LaPdCu₂ [R3m] by PET-OMat-S (machine-learned potential) => E_f -0.4 eV atom⁻¹
BeHgS₂ [P4̄m2] by GGA-PBEsol => E_f -0.6 eV atom⁻¹
GeSb₂Se₂Te₂ [R3̄m] by r2SCAN+SOC => E_f 0.0 eV atom⁻¹
Ga₂Al₃As₄P [R3m] by GGA-PBEsol => E_f -0.4 eV atom⁻¹
PdCd [Pnma] by SG4 => E_f -0.3 eV atom⁻¹
ZrCuGaAl [Pmmm] by SCAN (remark: doubtful: it includes the strain energy of another functional's geometry) => E_f -0.5 eV atom⁻¹
Ru2Ni3Ag [P4/mmm] by r²SCAN => E_f 0.2 eV atom⁻¹
Sc₂Zr₂Cu [I4/mmm] by r²SCAN => E_f -0.1 eV atom⁻¹